First-principles data

Calculations on gaseous Zr(tBu)(OMe)3 (name: (tert-butyl)trimethoxozirconium) with ωB97X-D3(BJ) yield a zirconium–carbon distance (centre to ligand) of 2.231 angstrom, a zirconium–oxygen distance (centre to ligand) of 1.930 angstrom, a C-Zr-O bond angle of 104 ° and a θ_O-Zr-O of 114 °.